Simulation summary

compound	system	functional	result
homogeneous gas-phase protolytic reaction between RhCl(CO)2 and N2H4 producing Rh(NH2NH)(CO)2 and HCl	-	ωB97M-V//ωB97X-D3(BJ)	Eckart tunneling correction factor for the highest transition state at 100 °C 1; Eckart tunneling correction factor for the highest transition state at 200 °C 1; Eckart tunneling correction factor for the highest transition state at 300 °C 1; Eckart tunneling correction factor for the highest transition state at 400 °C 1
gas-phase abstraction Ru(cymene)(tmm) + CH3 → Ru(cyclo[C(C(CH3)2)CHCHC(CH3)CHCH])(tmm) + CH4	cymene: p-cymene, tmm: trimethylenemethane	ωB97M-V//ωB97X-D3(BJ)	Eckart tunneling correction factor for the highest transition state at 100 °C 6.2; Eckart tunneling correction factor for the highest transition state at 200 °C 3; Eckart tunneling correction factor for the highest transition state at 300 °C 2.1; Eckart tunneling correction factor for the highest transition state at 400 °C 1.7
formation of MoO2(SiClF2)Cl from MoO2Cl2 and SiF2 via gas-phase insertion	-	ωB97M-V//ωB97X-D3(BJ)	Eckart tunneling correction factor for the highest transition state at 100 °C 1; Eckart tunneling correction factor for the highest transition state at 200 °C 1; Eckart tunneling correction factor for the highest transition state at 300 °C 1; Eckart tunneling correction factor for the highest transition state at 400 °C 1
gas-phase reaction MoO2Br2 + SiH(OSiH3)3 → Mo(OSi(OSiH3)3)(OH)Br2	second reactant: a molecular model of a hydride; surface modeled: silica	ωB97M-V//ωB97X-D3(BJ)	Eckart κ(T) at T = 100 °C for the highest TS of the reaction on the singlet surface 2.5; Eckart κ(T) at T = 200 °C for the highest TS of the reaction on the singlet surface 1.7; Eckart κ(T) at T = 300 °C for the highest TS of the reaction on the singlet surface 1.4; Eckart κ(T) at T = 400 °C for the highest TS of the reaction on the singlet surface 1.3
vapor-phase conversion of NbCl5 and SiH2I2 into NbCl4I and SiH2ClI by exchange of ligands	-	ωB97M-V//ωB97X-D3(BJ)	Eckart tunneling correction factor for the highest transition state at 100 °C 1; Eckart tunneling correction factor for the highest transition state at 200 °C 1; Eckart tunneling correction factor for the highest transition state at 300 °C 1; Eckart tunneling correction factor for the highest transition state at 400 °C 1
gas-phase addition Mo((CH3)3CN)2(N(CH3)2)2 + NH3 → Mo((CH3)3CNH)((CH3)3CN)(N(CH3)2)2(NH2)	-	ωB97M-V//ωB97X-D3(BJ)	Eckart tunneling correction factor for the highest transition state at 100 °C 4.6; Eckart tunneling correction factor for the highest transition state at 200 °C 2.4; Eckart tunneling correction factor for the highest transition state at 300 °C 1.8; Eckart tunneling correction factor for the highest transition state at 400 °C 1.5
gas-phase reaction MoO2Br2 + Si(OH)(CH3)(OSiH3)2 → MoO2(OSi(CH3)(OSiH3)2)Br + HBr	second reactant: a molecular model of a silanol beside a methyl; surface modeled: a low-k organosilicate	ωB97M-V//ωB97X-D3(BJ)	Eckart tunneling correction factor for the highest transition state at 100 °C 1.3; Eckart tunneling correction factor for the highest transition state at 200 °C 1.2; Eckart tunneling correction factor for the highest transition state at 300 °C 1.1; Eckart tunneling correction factor for the highest transition state at 400 °C 1.1
vapor-phase conversion of WBr5 and CH3 into WBr4 and CH3Br by an abstraction mechanism	-	ωB97M-V//ωB97X-D3(BJ)	Eckart tunneling correction factor for the highest transition state at 100 °C 1; Eckart tunneling correction factor for the highest transition state at 200 °C 1; Eckart tunneling correction factor for the highest transition state at 300 °C 1; Eckart tunneling correction factor for the highest transition state at 400 °C 1
gas-phase addition reaction Ir[MeC(NMe)2](CO)2 + SiH4 → IrH[MeC(NMe)2](SiH3)(CO)2	Me-amd: N,N'-dimethylacetamidinate	ωB97M-V//ωB97X-D3(BJ)	Eckart tunneling correction factor for the highest transition state at 100 °C 1; Eckart tunneling correction factor for the highest transition state at 200 °C 1; Eckart tunneling correction factor for the highest transition state at 300 °C 1; Eckart tunneling correction factor for the highest transition state at 400 °C 1
gas-phase abstraction pathway from WCl6 + H to WCl5 + HCl	-	ωB97M-V//ωB97X-D3(BJ)	Eckart tunneling correction factor for the highest transition state at 100 °C 1.2; Eckart tunneling correction factor for the highest transition state at 200 °C 1.1; Eckart tunneling correction factor for the highest transition state at 300 °C 1.1; Eckart tunneling correction factor for the highest transition state at 400 °C 1.1
gas-phase reaction Mo(CO)5 + SiF(OH)(OSiH3)2 → MoH(OSiF(OSiH3)2)(CO)5	second reactant: a molecular model of a silanol beside a fluoride; surface modeled: silica	ωB97M-V//ωB97X-D3(BJ)	Eckart tunneling correction factor for the highest transition state at 100 °C 2.8; Eckart tunneling correction factor for the highest transition state at 200 °C 1.9; Eckart tunneling correction factor for the highest transition state at 300 °C 1.5; Eckart tunneling correction factor for the highest transition state at 400 °C 1.3
gas-phase silylation Pt(CH3)3Cp + Si2H6 → Pt(SiH3)(CH3)2Cp + SiH3CH3	-	ωB97M-V//ωB97X-D3(BJ)	Eckart tunneling correction factor for the highest transition state at 100 °C 1; Eckart tunneling correction factor for the highest transition state at 200 °C 1; Eckart tunneling correction factor for the highest transition state at 300 °C 1; Eckart tunneling correction factor for the highest transition state at 400 °C 1